When MgB2GeN4 (I-42m) is calculated with DFT-PBEsol, the hole mass (harmonic mean over directions) is 0.675 m_e. We ran MVS on C14H24Si2 (C2/m) (remark: doubtful) and found that its hole mass (harmonic mean over directions) is 3.078 m_e. We ran DFT-PBEsol on ZnS (P3m1) (-2.4% biaxial strain in the (11-20) plane) and found that its hole mass (harmonic mean over directions) is 0.387 m_e, its energy relative to the unstrained cell is 10.32 meV/atom and its mean in-plane stress, positive in tension is -3.401 GPa. Experimentally, unstrained ZnS (phase not stated) has a hole mass of 0.57 m_e (weighted average). We ran mBJ on tetragonal K5AgO2Po (P4/mmm, tetragonal) (remark: doubtful) and found that its hole mass (harmonic mean over directions) is 2.801 m_e. When hexagonal Ge2Bi2Te5 (P-3m1, trigonal) ((0001) in-plane biaxial strain of -2.4%) is calculated with rev-vdW-DF2, the hole mass (harmonic mean over directions) is 0.093 m_e, the energy relative to the unstrained cell is 8.687 meV/atom and the mean in-plane stress, positive in tension is -1.877 GPa. We ran DFT-HSE06 on r-BN (R3m) (at 1.5 GPa) (remark: doubtful) and found that its hole mass (harmonic mean over directions) is 0.867 m_e. When Ga2Al4N3P3 (Cm) (+1% biaxial strain in the (100) plane) is calculated with DFT-PBEsol (remark: doubtful: the gap is so narrow that the bands may be inverted), the hole mass (harmonic mean over directions) is 0.469 m_e. We ran optPBE-vdW on monoclinic tin platinum sulfide Sn2PtS6 (C2/m, monoclinic) and found that its hole mass (harmonic mean over directions) is 0.823 m_e. When monoclinic BaHfSb2O8 (C2/m, monoclinic) ((001) in-plane biaxial strain of +1.5%) is calculated with DFT (LDA) (remark: doubtful), the hole mass (harmonic mean over directions) is 3.590 m_e. When Li2ScAlO4 (R-3m) is calculated with DFT-r2SCAN, the hole mass (harmonic mean over directions) is 1.100 m_e. We ran rMS-RPBEl on monoclinic barium magnesium antimonide Ba2Mg2Sb3 (C2/m, monoclinic) and found that its hole mass (harmonic mean over directions) is 0.422 m_e. When hexagonal CdSe (-1.2% strain applied along the [1-100] axis) is calculated with mBJ, the hole mass (harmonic mean over directions) is 0.493 m_e. As measured, unstrained CdSe (P63mc) has a hole mass of 0.6 m_e. We ran mBJ on rhombohedral barium thallium niobium oxide Ba2TlNbO6 (R-3, rhombohedral) (+1.6% strain applied along the [0001] axis) (remark: doubtful) and found that its hole mass (harmonic mean over directions) is 0.753 m_e. When rhombohedral NaNCO (R3m, rhombohedral) ((0001) in-plane biaxial strain of +1.2%) is calculated with TASK, the hole mass (harmonic mean over directions) is 1.933 m_e. When monoclinic Cs2BiSbO4 (C2, monoclinic) is calculated with DFT (LDA), the hole mass (harmonic mean over directions) is 3.736 m_e. We ran DFT-r2SCAN on monoclinic H6InGaN2F6 (Cm, monoclinic) (+2% (001) biaxial strain, out-of-plane dimension fixed) (remark: doubtful) and found that its hole mass (harmonic mean over directions) is 4.391 m_e.